Calculated properties

According to r2SCAN+rVV10, a surface O atom (bonded to 2 H and Hf; donating an H bond to Cl; 0.2 Å above the adsorbate-free surface's top heavy atom; one of 2 alike) beside reacted SiCl4 (split into Cl3Si (on Hf and O) and Cl (with no bond to the surface)) on hydroxylated m-HfO2(-111) surface with terminal OH, bridging OH and H2O coverages of 2.3, 2.3 and 2.3 nm⁻² (surface coverage 0.76 nm⁻²) (remark: other products may be lower) has a length of the shortest oxygen–hydrogen bond of 0.97 angstrom, a max. O-H bond distance of 1.02 angstrom, a bonded O–Hf distance of 2.22 angstrom and a hydrogen-bond distance from the donated H to the Cl acceptor of 1.87 angstrom.
According to r2SCAN+rVV10, a surface O atom (bonded to 2 H and Al; donating an H bond to O; 0.1 Å below the adsorbate-free surface's top heavy atom) beside reacted HBr (split into Br (on Al) and H (on O)) on hydroxylated α-Al2O3(0001), with 5.1 terminal OH and 5.1 bridging OH per nm² (coverage 0.73 per nm²) (remark: other products may be lower) has a length of the shortest oxygen–hydrogen bond of 0.97 angstrom, a max. O-H bond distance of 0.99 angstrom, a bonded O–Al distance of 2.01 angstrom and a hydrogen-bond distance from the donated H to the O acceptor of 1.83 angstrom.